First-principles data

Calculations on I bound to the Ta vacancy in tantalum(IV) carbide [Fm-3m] with DFT-r2SCAN (remark: not checked against measurements; the small cell strains the interstitial, raising its energy) yield a log10 of the vacancies per host atom needed to trap half of the I (100 °C) of -97.3, a log10 of the vacancies per host atom needed to trap half of the I (400 °C) of -53.7 and a log10 of the vacancies per host atom needed to trap half of the I (800 °C) of -33.5.

Calculations on one iodine atom captured by a single vacancy in molybdenum [Im-3m] with DFT-r2SCAN (remark: not checked against measurements; the small cell strains the interstitial, raising its energy) yield a log10 of the vacancies per host atom needed to trap half of the I (100 °C) of -141.6, a log10 of the vacancies per host atom needed to trap half of the I (400 °C) of -78.2 and a log10 of the vacancies per host atom needed to trap half of the I (800 °C) of -48.9.